First-principles data

HISS run on O vacancy plus N close to the interface between orthorhombic-phase HfO2(100) and amorphous SiO2, 0.7 Å beyond interface 1, inside orthorhombic HfO2 (remark: one site in one model; shallow levels aren't counted; the defect moves or rebonds away from this site; includes a wider rearrangement of the stack; a more oxidized form may be more stable; its depth differs with its charge) finished: lowest-energy charge state with the Fermi level at the valence-band maximum of orthorhombic HfO2 = 5 e, favoured charge state with the Fermi level at the conduction band edge of orthorhombic HfO2 = -1 e